Simulation summary

[DFT-PBEsol] Sr2In2O5, (100) film, thickness: approx. 14 Å, indexing: ordered cell, substitution: Pb for outermost Sr: mean distance to the nearest neighbour = 2.219 Å, height between the outermost atoms = 12.49 Å, distance from a replaced site to the nearest atom of the rest of the film = 2.494 Å
[DFT-r2SCAN] La2Pd3Zn6 (space group P-62m), (10-10) surface, 19.8 Å film: mean distance to the nearest neighbour = 2.654 Å, distance between the film's outermost nuclei = 18.40 Å, shortest distance between two atoms = 2.506 Å
[DFT-r2SCAN] Ru2RhAl3 (space group P-3m1), (10-10) surface, 14.6 Å film: mean distance to the nearest neighbour = 2.540 Å, distance between the film's outermost nuclei = 13.26 Å, shortest distance between two atoms = 2.483 Å
[DFT-r2SCAN] beta-ZrSi (space group Cmcm), (100) surface, 11.2 Å film: mean distance to the nearest neighbour = 2.572 Å, distance between the film's outermost nuclei = 9.719 Å, shortest distance between two atoms = 2.418 Å
[DFT-r2SCAN] monoclinic Ti2Mo3 (space group C2/m), (100)-oriented surface, film 6.3 angstroms in thickness: mean distance to the nearest neighbour = 2.578 Å, distance between the film's outermost nuclei = 4.766 Å, shortest distance between two atoms = 2.491 Å
[DFT-PBEsol] TaPd2, (001) film, approximately 12 Å thick, with Pt on the outermost Pd sites: mean distance to the nearest neighbour = 2.700 Å, height between the outermost atoms = 10.95 Å, distance from a replaced site to the nearest atom of the rest of the film = 2.674 Å
[DFT-r2SCAN] tetragonal MgAl2GeN4 (space group I-42m), (100)-oriented surface, film 6.8 angstroms in thickness: mean distance to the nearest neighbour = 1.830 Å, distance between the film's outermost nuclei = 6.575 Å, shortest distance between two atoms = 1.746 Å
[DFT-r2SCAN] orthorhombic Pb4CdS5 (space group Immm), (100)-oriented surface, film 8.2 angstroms in thickness (remark: doubtful: the cells may differ in a second way, such as a distortion that only some of them made, so their differences needn't come from the stated change): mean distance to the nearest neighbour = 2.644 Å
[DFT-PBEsol] tetragonal FeNi5Ga2 (space group I4/mmm), (100)-oriented surface, film 3.7 angstroms in thickness: mean distance to the nearest neighbour = 2.367 Å, distance between the film's outermost nuclei = 2.479 Å, shortest distance between two atoms = 2.337 Å
[DFT-PBEsol] hexagonal UPdSn (space group P6_3/mmc), (10-10)-oriented surface, film 8.5 angstroms in thickness: mean distance to the nearest neighbour = 2.782 Å, distance between the film's outermost nuclei = 7.150 Å, shortest distance between two atoms = 2.697 Å
[DFT-r2SCAN] rhombohedral Pd2Te3 (space group R-3m), (11-20)-oriented surface, film 4.0 angstroms in thickness: mean distance to the nearest neighbour = 2.594 Å, distance between the film's outermost nuclei = 3.502 Å, shortest distance between two atoms = 2.577 Å
[DFT-PBEsol] YbIr, (110) film, approximately 12 Å thick, with Pd on the outermost Ir sites (remark: doubtful): mean distance to the nearest neighbour = 2.773 Å, height between the outermost atoms = 9.368 Å, distance from a replaced site to the nearest atom of the rest of the film = 2.711 Å